DFT results

Crystal & Symmetry & System & Method & 3rd-order/2nd-order force ratio in percent for thermal displacements with classical statistics & Percentage of the inverse lifetime of heat-carrying phonons due to four-phonon collisions & off-diagonal contribution to lattice thermal conductivity in percent \\
\hline
hexagonal WRu3 & No. 187 & temp. 300 K & r2SCAN meta-GGA & 13 & 7 & 0.00 \\
TiFeAl2 & F-43m & at 600 K & r2SCAN meta-GGA & 18 & 8 & 6 \\
IrSbS4 & C2/m & at 600 K & r2SCAN+rVV10 & 19 & 8 & 1 \\
cubic Ca3LaP3 & No. 198 & temp. 600 K & r2SCAN meta-GGA & 23 & 11 & 30 \\
SrPd(SeO3)2 & C2/c & at 300 K & r2SCAN meta-GGA & 17 & 14 & 12 \\
orthorhombic MnAlSi & No. 62 & temp. 600 K & r2SCAN meta-GGA & 16 & 10 & 6 \\
ilmenite-type LiAsO3 & - & temp. 600 K & r2SCAN meta-GGA & 16 & 12 & 8 \\
rhombohedral PbMgF6 & No. 148 & temp. 600 K & r2SCAN meta-GGA & 29 & 19 & 17 \\
monoclinic Mg2Te3O8 & No. 15 & temp. 600 K & r2SCAN meta-GGA & 21 & 13 & 32 \\
D022 TiAl3 & No. 139 & temp. 600 K & r2SCAN meta-GGA & 18 & 29 & 2 \\
L12 Cu3Au & No. 221 & temp. 300 K & r2SCAN meta-GGA & 20 & 10 & 4 \\
hexagonal BeO & No. 176 & temp. 300 K & r2SCAN meta-GGA & 13 & 4 & 1 \\